[r2SCAN-D4/SMD//B3LYP-D4] the aqueous cleavage of the Si-O bond of Si(OH)2-O in the ring Si(OH)2O(Si(OH)2O) (a cluster model of strained SiO2) by water (helped by H3PO4), 3 further explicit waters, etchant at 1 mol/L, associative path (remark: this method missed its lab check): Gibbs energy of the reactant complex relative to the separated reactants (25 °C) = 10.9 kJ/mol, Gibbs energy of the first transition state relative to the separated reactants (Si-O forms, 25 °C) = 20.6 kJ/mol, Gibbs energy of the first intermediate relative to the separated reactants (adduct, 25 °C) = 1.0 kJ/mol, Gibbs energy of the second intermediate relative to the separated reactants (adduct, 25 °C) = 8.4 kJ/mol, Gibbs energy of the product complex relative to the separated reactants (25 °C) = -76.1 kJ/mol
[DFT (r2SCAN)] amorphous Ga2O3 (a-Ga2O3), Ga atom (bonded to 6 O; 2.88 Å from the defect) at interstitial H (charge -1; as a hydroxyl; nearest metals Ga at 2.4 Å, Ga at 2.7 Å, Ga at 2.8 Å, Ga at 2.9 Å and Ga at 3.1 Å) (remark: such values missed their lab check; a learned potential made the glass; metals trap two of the electrons, and in HSE06 such forms are almost never as stable as charge +1): quadrupole coupling C_Q of ⁷¹Ga = 6.0 MHz, field-gradient asymmetry η = 0.68